Computed values

| crystal | case | theory | bond length from As to Cl [Å] | bond length from As to oxo [Å] | bond length from As to hydroxide [Å] |
|---|---|---|---|---|---|
| monoanion [AsOCl(OH)]⁻ in water solution | trigonal-pyramidal geometry, singlet state | B3LYP-D4/C-PCM with no outer waters | 2.464 | 1.677 | 1.848 |